Task: estimate the DFT-LDA result for the (11$\bar{2}$0) wurtzite ZnTe surface (space group P6$_3$mc) (d$_{slab}$ = 6.4 Å).
Answer: EA 3.8 eV
Experimentally, ZnTe (F-43m) has an electron affinity of 3.5 eV (300 K).

Task: estimate the DFT (PBEsol) result for Ca2MgCdN2I2 (space group Cmm2) (remark: doubtful).
Answer: orientationally averaged effective hole mass (harmonic average) 2.015 m_0

Task: estimate the DFT (PBEsol) result for a neutral P vacancy in wurtzite GaP (space group P63mc) (36-atom cell) (remark: doubtful).
Answer: total spin magnetic moment of the cell 0.332 μ_B and max. atomic spin moment m$_s$ 0.017 μ_B

Q: What does DFT (PBE) give for a $\mathrm{B_{i}}$ (q = 0) center in WC-type NbN (biaxially strained by -0.8% in the (0001) plane, supercell of 36 atoms, nitrogen-rich)?
A: The formation energy E$_f$ is 4.4 eV.

Task: estimate the r2SCAN meta-GGA result for a neutral Ge vacancy (next to 2 Ge, 4 Si, 4 Ti and 2 W) in WTiSiGe (space group Pmm2) (32-atom cell, from the pure elements).
Answer: formation energy E$_f$ 2.0 eV

Q: What does r2SCAN meta-GGA give for MgHfTiO5 (space group Amm2) (remark: doubtful: it includes the strain energy of another functional's geometry)?
A: The E$_{form}$ is -3.5 eV per atom.

Task: estimate the MS2 result for a $\mathrm{V_{W}}$ (q = 0) center (next to 2 S and 4 Se) in ordered W$_{0.4}$Mo$_{0.6}$S$_{0.6}$Se$_{1.4}$ (space group Cm) (30 atoms per supercell).
Answer: calculated E$_{LUMO}$ − E$_{HOMO}$ 0.063 eV

Task: estimate the DFT (PBEsol) result for the (11$\bar{2}$0) NiPt surface (space group P$\bar{6}$m2) (d$_{slab}$ = 5.4 Å).
Answer: mean nearest-neighbour (NN) spacing 2.461 Å, film thickness (nucleus to nucleus) 3.978 Å and minimum interatomic distance 2.412 Å

Q: What does vdW-DF-C09 give for the (010) Ta$_2$O$_5$ surface (space group Pmmn) (d$_{slab}$ = 19.5 Å)?
A: The calculated E$_{gap}$ is 0.8 eV.
Measurements on bulk Ta2O5 (phase not stated) find a band gap of 4.0 eV (approximate).

Q: What does r2SCAN meta-GGA give for ordered In$_{0.75}$Ga$_{0.25}$P$_{0.75}$As$_{0.25}$ (space group Cm)?
A: The calculated largest eigenvalue gap in the neighborhood of the Fermi level is 0.875 eV and the calculated E$_{LUMO}$ − E$_{HOMO}$ is 0.875 eV.

Q: What does HSE06@PBE give for a two-dimensional crystal of ZrSeS$_2$ (space group Pm) (2-layer-thick film)?
A: The calculated E$_{gap}$ is 1.7 eV.

Task: estimate the DFT (PBEsol) result for a $\mathrm{Ni_{S}}$ (q = 0) center in Ni$_3$S$_4$ (space group I4$_1$/amd) (supercell size: 28 atoms, chemical potential limit: S-rich).
Answer: formation energy E$_f$ 3.4 eV

Q: What does DFT (PBE) give for the (100) LaIrSi$_3$ surface (space group I4mm) (d$_{slab}$ = 8.6 Å)?
A: The mean nearest-neighbour (NN) spacing is 2.533 Å, the film thickness (nucleus to nucleus) is 6.505 Å and the minimum interatomic distance is 2.321 Å.

Q: What does DFT-LDA give for a $\mathrm{V_{Si}}$ (q = 0) center in MoSiC$_2$ (space group P$\bar{4}$m2) (32 atoms per supercell)?
A: The density of states N(E) averaged over approximately E$_F$ ± 0.4 eV is 0.545 states/eV per atom.

Task: estimate the DFT (PBEsol) result for the (100) GeSc$_2$Te$_4$ surface (space group I$\bar{4}$m2) (d$_{slab}$ = 11.7 Å).
Answer: ionisation energy 4.8 eV

Q: What does r2SCAN meta-GGA give for InGa$_2$P$_2$Sb (space group P3m1)?
A: The density of states N(E) averaged over approximately E$_F$ ± 0.4 eV is 0.110 states/eV per atom.